[r²SCAN+U] tetragonal VKO2 (space group No. 122): formation enthalpy = -2.17 eV per atom
[r²SCAN] monoclinic Zn2Li5Cs2Cl11 (space group No. 5): formation enthalpy = -1.88 eV per atom
[r²SCAN+rVV10] orthorhombic KOH·2H2O (space group No. 26): formation enthalpy = -1.24 eV per atom [observed: KOH(H2O)2 (phase not stated): formation enthalpy -251.2 kcal/mol, or -1.21 eV/atom (298.15 K)]
[PBE] hexagonal PbIr (space group No. 194): formation enthalpy = 0.29 eV per atom